First-principles data

r2SCAN+rVV10 predicts that BaLiP in P-6m2 has a cell volume per atom of 25.1 Å³ per atom.
r2SCAN+rVV10 predicts that AgGaSeTe in Pna2_1 has a cell volume per atom of 27.3 Å³ per atom.